{"formula": "unsupported monoclinic θ-Al₂O₃(010) film (C2/m, 10 cation layers)", "case": "H₂O adsorbed on both surfaces at 3 per 64 Å² each, indexed to lattice parameters 11.8, 2.9 and 5.6 Å", "xc": "r2SCAN on r2SCAN+rVV10 geometries", "remark": "not checked against measurements", "E − E(bulk R3̄c corundum + free H₂O) at 0 K [meV per cation]": 157.2, "energy of the parent crystal relative to bulk α (corundum, R3̄c) [meV per cation]": 54.6}